Task: estimate the HSE06@PBE result for orthorhombic Li<sub>2</sub>SrNb<sub>2</sub>O<sub>7</sub> [Cmcm, No. 63] (-1.5% (001) biaxial strain).
Answer: calculated direct band gap 3.716 eV

Q: What does BLYP give for a 2D slab of MoS<sub>2</sub>?
A: The electron effective mass is 0.46 m_0.

Q: What does r2SCAN+rVV10 give for Cd₂AsBr [P3m1] (remark: without LO-TO splitting)?
A: The highest-frequency Γ mode without LO–TO splitting is 215 cm-1.

Q: What does PBEsol0 give for rhombohedral Li<sub>2</sub>TiWO<sub>6</sub> [R3, No. 146]?
A: The calculated energy gap is 5.0 eV.

Task: estimate the HSE06 result for a sheet of YSbTe2Se.
Answer: calculated energy gap 1.6 eV

Q: What does PBE give for rock-salt ZrN [Fm-3m, No. 225] (+3% [001] uniaxial strain, lateral dimensions fixed)?
A: The calculated energy gap is 0.0 eV.
In the lab, unstrained ZrN (NaCl type, Fm-3m) shows a band gap of 0 eV (a metal, no gap).

Q: What does PET-OMat-S (machine-learned potential) give for monoclinic GeSi<sub>2</sub>N<sub>4</sub> [Pm, No. 6] (-1% (001) biaxial strain)?
A: The elastic strain energy is 2.919 meV/atom and the avg. in-plane stress (+ = tension) is -4.221 GPa.

Q: What does MACE-MPA-0 (machine-learned potential) give for orthorhombic SnPbSi<sub>2</sub>O<sub>8</sub> [Imm2, No. 44]?
A: The lowest zone-centre optic mode frequency (negative when imaginary) is -255.1 cm-1.

Task: estimate the PET-OMat-S (machine-learned potential) result for tetragonal Th<sub>3</sub>Ge<sub>2</sub> [P4/mbm, No. 127] (-2.25% equibiaxial strain in (001), other strain components zero) (remark: without LO-TO splitting).
Answer: highest-frequency Γ mode without LO–TO splitting 197 cm-1

Q: What does PBE give for tetragonal CoZrP<sub>2</sub> [P4/nmm, No. 129] (uniaxial [001] strain of +1%)?
A: The lowest zone-centre optic mode frequency (negative when imaginary) is 95.92 cm-1.

Q: What does rSCAN give for trigonal MgAl<sub>2</sub>CSi [P3m1, No. 156] (at 3 gigapascals)?
A: The calculated energy gap is 0.0 eV.

Task: estimate the rVV10 result for hexagonal GeSb4Te7 [P-3m1] (-1% biaxial strain in the (0001) plane).
Answer: a 4.334 angstrom, lattice parameter c 24.20 angstrom, ρ<sub>calc</sub> 6.128 g/cc, average distance from each atom to its closest neighbor 3.062 angstrom, distance from antimony to the closest atom in its first coordination shell 3.046 angstrom and maximum first-shell Sb–neighbour separation r<sub>max</sub> 3.240 angstrom
Experimentally, unstrained GeSb4Te7 (hexagonal, P-3m1) has a = 4.21, c = 23.65 Å. Experimentally, unstrained GeSb4Te7 (trigonal, P-3m1) has a density of 6.503 g/cm³ (calculated from lattice parameters).

Q: What does revPBE give for monoclinic IrNi<sub>3</sub>GeSi<sub>3</sub> [Pm, No. 6] (-1.5% (001) biaxial strain)?
A: The density of states within about 0.2 eV of the Fermi energy is 0.277 states/eV per atom.

Task: estimate the PBE result for Ti2SnO6 [C222].
Answer: volume 21 Å³ per atom

Q: What does LDA give for cubic FeCo<sub>3</sub> [Pm-3m, No. 221]?
A: The magnetic moment is 1.7 μB/atom.

Q: What does MACE-MPA-0 (machine-learned potential) give for orthorhombic Fe<sub>3</sub>NiB<sub>2</sub> [Fmm2, No. 42] (uniaxial [001] strain of -1%)?
A: The elastic strain energy is 0.996 meV/atom and the uniaxial stress (tension positive) is -3.592 GPa.